V_O near the a-SiO2/a-InGaZnO4 interface, 1.5 Å into the amorphous SiO2 from interface 2, at a site bonded to 2 Si
functional: HSE06
remark: one site in one model; one charge is only metastable; includes a wider rearrangement of the stack; the carrier is trapped on other atoms nearby; a lower state of another sort isn't counted; not converged with the cell's size; this method missed its lab check
trap energy ET − EV for the +1/0 transition, with respect to the a-SiO2 valence band: 3.95 eV
E_CBM(a-SiO2) − ε(+1/0): 3.52 eV

silicon in P63/mmc, substitutional tellurium atom occupying the silicon site at the (0001) stacking fault of type I3 (T2), charge 0
functional: r2SCAN (VASP)
relaxation volume Ω_rel in the bulk-like region distant from the fault: 12.5 Å3

surface reaction SiH3Cl_ads → SiH2Cl_ads + H_ads on CoSi2(110), Co/Si termination
functional: harmonic transition-state theory on RPBE//rev-vdW-DF2
remark: it probably has a faster way to split; the saddle is mainly another motion than the bond's breaking
lg(k_rev/s⁻¹) at 300 °C, site-normalised, unit coverages: 5.6
log₁₀ of the surface reaction probability per collision from the gas phase at 300 °C: -5.4

the gas-phase reaction [Pb(OMe)2]2 → 2 Pb(OMe)2
functional: a collision-limit estimate on ωB97M(2)//PBE0-D3(BJ)
remark: not checked against measurements
upper limit of log10 k∞ (k∞ in s⁻¹) at 200 °C: 0.4
upper limit of log10 k∞ (k∞ in s⁻¹) at 300 °C: 3.7
upper limit of log10 k∞ (k∞ in s⁻¹) at 400 °C: 6.1

Ce-doped t-ZrO2 (P42/nmc, 6.25% Ce on cation sites), clamped to the polar phase's (001) plane at 0% biaxial strain, in its own lowest orientation, one quasi-random Zr30Ce2O64 cell
functional: PBEsol
remark: not checked against measurements
mean optical dielectric constant: 5.71

gaseous Zr(OH)2
functional: PBE0-D3(BJ)
remark: a ground state's spin is unsure
r(Zr-O) between the central atom and the ligand: 1.912 angstrom
partial charge on the central Zr from IAO population analysis: 0.76 e
Q_Bader of the central Zr: 1.39 e

interstitial O in amorphous In-Ga-Zn oxide (In:Ga:Zn = 2:3:1), at a site where it rests at charge 0 as a peroxide ion, with O bonded to Ga at 1.91 Å, In at 2.13 Å, and O bonded to Zn at 2.05 Å, In at 2.25 Å, In at 2.62 Å, Fermi level at the conduction band minimum, against ½O2
functional: r2SCAN
remark: a learned potential made the glass; not checked against measurements, and a related check on crystals missed; one site in one model
charged-state formation energy (q = 0): 0.86 eV
charged-state formation energy (q = -2): -1.01 eV

gaseous TaClBr2, name: dibromochlorotantalum
functional: ωB97M-V//ωB97X-D3(BJ)
Ta-centred 5d character of the orbital holding the additional electron in the structurally relaxed anion: 83 %
Cl-centred 3p character of the orbital holding the additional electron in the structurally relaxed anion: 8 %
Br-centred 4p character of the orbital holding the additional electron in the structurally relaxed anion: 4 %
proportion of the added electron's orbital lying outside the occupied shells of the free atoms at the optimized anion geometry: 5 %
r.m.s. radius of the attached electron's orbital in the geometry-optimised anion: 1.6 angstrom

gas-phase dissociation CoCp(CO)2⁺ → Co(CO)2⁺ + Cp
functional: ωB97M-V//ωB97X-D3(BJ)
remark: not checked against measurements; unsure, as CCSD(T) disagrees; the double hybrid and the other functionals disagree; may be wrong, to judge by measurements
dissociation energy (T = 0 K): 3.13 eV

surface reaction Ti(NH)I_ads → TiNI_ads + H_ads on TiN(100), N/Ti termination
functional: optB88-vdW//rev-vdW-DF2
remark: this method puts whole depositions too far uphill
surface reaction energy ΔE, each adsorbate in its own cell: 0.83 eV

low quartz (silica), chromium replacing silicon, net spin 1 μB at charge +1 and 2 μB at charge 0
functional: DD-r2SCAN
remark: such values missed their lab check
photon energy of vertical emission on electron capture at charge +1, if radiative: 7.00 eV
E_abs for electron photoemission to the conduction band from q = 0 (vertical): 9.54 eV
vertical photoluminescence energy for hole capture at charge 0: 1.04 eV
vertical photoionization energy for hole emission from charge state +1: 3.58 eV

fluorinated β-Ga2O3(010) with 11.6×10¹⁴ F/cm², reaction Ga(dmae)2* + F* → Ga vacancy + GaF(dmae)2(g) (dmae = 2-dimethylaminoethoxide) at a top Ga atom (originally bonded to 3 F and 2 O), 1.37 nm² cell
functional: rev-vdW-DF2//r2SCAN+rVV10
remark: not checked against measurements; a state may be metastable; the surface is metastable, as it has a lower form
desorption energy of the volatile etch product: 4.79 eV